First-principles data

According to DD-RSH-CAM, orthorhombic AgNaSe in Cmme has a calculated smallest direct gap of 3.956 eV. According to DFT (PBEsol), Cu2Ag in C2/m has a volume of 13.2 Å³/atom. According to r2SCAN+D3(BJ), trigonal SnTi$_{4}$Se$_{10}$ in P$\bar{3}$m1 has a volume of 22.8 Å³/atom. According to r2SCANh, Fe-langasite Fe$_{3}$Sr$_{3}$Si$_{2}$SbO$_{14}$ (spins 120° order) has a net magnetic moment of 0.00 μB/atom. At the PET-OMat-S (machine-learned potential) level, trigonal Cu$_{8}$Ag in P$\bar{3}$1m (-0.5% uniaxial strain along [1-100]) shows an energy relative to the unstrained cell of 0.110 meV/atom and a uniaxial stress, positive in tension of -0.570 GPa. At the HSE06 hybrid DFT level, orthorhombic CrAsSiO in Pmmn (spins parallel) shows a largest spin moment on one atom of 3.585 μB. According to r2SCAN+D3(BJ), monoclinic C$_{4}$F$_{12}$O$_{5}$Sb$_{2}$ in C2/c has a shortest distance from C to its first shell of neighbours of 1.252 Å and a longest distance from C to its first shell of neighbours of 1.339 Å. At the HSE06 hybrid DFT level, monoclinic MoNb$_{10}$ in C2/m shows a formation energy of -0.02 eV/atom. According to vdW-DF2, orthorhombic Ni$_{2}$Fe$_{5}$Mn in Pmmm has a volume of 12.5 Å³/atom. According to DFT (PBEsol), MgHg2S3 in Cc has a lowest optical phonon at the zone centre (negative if imaginary) of 23.17 cm⁻¹. At the HSE06 hybrid DFT level, tetragonal BiBaCs in P4/nmm (at 3 GPa) shows a volume of 46.5 Å³/atom. According to PET-OMat-S (machine-learned potential), hexagonal GaAgZr in P6$_{3}$/mmc has a shear modulus (Hill average) of 45.20 GPa, a Young's modulus (Hill average) of 118.2 GPa, an elastic constant C11 of 197.8 GPa, an elastic constant C12 of 68.12 GPa, an elastic constant C13 of 81.35 GPa and an elastic constant C33 of 106.5 GPa.